Simulation summary

Formula; System; Functional; Assured valence-band Fermi surface complexity factor Nv*K* from HSE06; Minimum same-k energy spacing between the topmost valence band and the next near the valence band maximum in HSE06 [eV]
defect chalcopyrite mercury indium selenide; carriers: holes; a calculation of masses (PBEsol's bands fitted to HSE06's, with spin-orbit coupling); 0.7; 0.08